Calculated properties

Ga2Mo5 (P2/m), no spin
functional: r2SCAN
E_form: -0.16 eV per atom

WO2 (P63/mmc)
functional: r2SCAN+rVV10
E_form: -2.09 eV per atom
experiment: WO2 (monoclinic, P21/c): formation enthalpy -589.5 kJ/mol, or -2.037 eV/atom (298 K)

Ru2ZrO5 (P21/c)
functional: r2SCAN
E_form: -1.96 eV per atom

cubic double perovskite RuYBa2O6
functional: r2SCAN
E_form: -2.75 eV per atom

Ni2GeS4 (Pnma)
functional: r2SCAN+rVV10
E_form: -0.48 eV per atom

BaB8 (Im-3m)
functional: r2SCAN
E_form: -0.30 eV per atom

Bi2NiHfO6 (R3)
functional: r2SCAN+U+rVV10
E_form: -2.04 eV per atom

MnGeTeO6 (P21)
functional: r2SCAN+U+rVV10
E_form: -1.63 eV per atom

Ni2CoZrP (Pmmn)
functional: r2SCAN+rVV10
E_form: -0.73 eV per atom

NiZnCu2O5 (C2/m)
functional: r2SCAN+U
E_form: -0.97 eV per atom

VZnTe2 (C2)
functional: r2SCAN+rVV10
E_form: -0.32 eV per atom

BeCo2Ti (Fm-3m)
functional: PBEsol
E_form: -0.46 eV per atom

WSr2O4S (P-1)
functional: r2SCAN
E_form: -2.71 eV per atom

Cd3Pr2Sb4 (Cmcm)
functional: r2SCAN+rVV10
E_form: -0.66 eV per atom

Cu6NiCo3 (R3m)
functional: r2SCAN
E_form: 0.04 eV per atom

NiAgSbXeF11 (C2/c)
functional: r2SCAN
E_form: -1.79 eV per atom